{"formula": "Ag3AuIn8", "sg": "I4/m", "xc": "DFT (LDA)", "remark": "doubtful: it includes the strain energy of another functional's geometry", "energy difference ΔE with respect to the P422 ordered configuration [meV atom⁻¹]": 1.388}